When an ordered monolayer of the alcohol C4H10O (R-OH → RO* + H*, R = butyl, H* on a surface anion) on bare GaN(10-10) surface (3.04 molecules per nm², 1 per cell) is calculated with BEEF-vdW on rev-vdW-DF2 geometries (remark: this kind of calculation missed its lab check; such changes were mostly too negative), the ΔΦ (vacuum level shift, no band bending) is -0.23 eV.
We ran r2SCAN on interstitial As at the perfect screw dislocation in cubic Si (Fd-3m, #227) (Burgers vector 1/2⟨110⟩, line along ⟨110⟩, core structure: glide set, reconstructed with a double period, one defect per 15.4 Å of line) (remark: this method missed its lab check) and found that its defect–dislocation binding energy at midgap E<sub>F</sub>, q = -1 at the core and q = 0 in the bulk, positive for attraction is 3.45 eV and its binding energy to the dislocation in charge state -1 (positive = attractive) is 3.58 eV.
We ran r2SCAN+rVV10 on the 2D heterojunction of monolayer ZrSe<sub>2</sub> and polar α-In<sub>2</sub>Se<sub>3</sub>-structured monolayer In<sub>2</sub>S<sub>3</sub> (1×1 on 1×1 cells, the polar layer strained to fit, as the polar layer's dipole switches from away from ZrSe2 to toward it) (remark: not checked against measurements) and found that its electrostatic potential step change, top minus bottom vacuum is 3.261 V.
When yttrium at the coincidence-lattice interface of copper (111) with the aluminum-terminated (0001) face of α-phase Al<sub>2</sub>O<sub>3</sub> (one solute atom per 0.72 nm², matched at 13:4 surface cells, rotated by 13.9°, Al2O3 strained by -4.2% and -4.2%) is calculated with RPBE (remark: the same calculation in r2SCAN missed its lab check; an idealized interface, with no sites tried inside the Al2O3; the cell's two interfaces act on each other across the thin layer; a lower, rearranged form isn't counted; the fracture surfaces are metastable), the Rice-Wang strengthening energy per solute atom (positive = strengthening, negative = embrittling), solute remaining on the Cu surface is 1.34 eV.